| Formula | Symmetry | Functional | Remark | ω$_{max}$(Γ) [1/cm] |
|---|---|---|---|---|
| fluorite-type NbH2 | Fm-3m | PET-OMat-S (machine-learned potential) | without LO-TO splitting | 1284 |